Simulation summary

According to r²SCAN+rVV10, without spin-orbit coupling, over all directions, Cd₂TeSe (P4̄m2, tetragonal) has an electron effective mass of 0.10 electron masses.
At the r²SCAN+rVV10 with HSE06 band edges level, a Ni(001) coating on tetragonal zirconia-type HfO₂(001) shows an electron barrier of 1.86 eV. As measured, Ni on HfO2 has a Schottky barrier for electrons of 3.4 eV (ALD film on (100) Si, internal photoemission).
At the r²SCAN+rVV10 with HSE06 band edges level, Ga₂Te₅(121) (I4/m) deposited on Ga₂O₃(100) (C2/m) shows a valence offset (film less substrate) of 2.70 eV and a conduction offset (film less substrate) of 0.0282 eV.
At the r²SCAN+rVV10 with HSE06 band edges level, Pm-3m NiAl(110) on Fm-3m Rb2Te(110), fit 2 (remark: this method failed a lab check: a barrier's change between two metals on one substrate) shows an electron barrier of 0.701 eV and a hole barrier of 1.82 eV.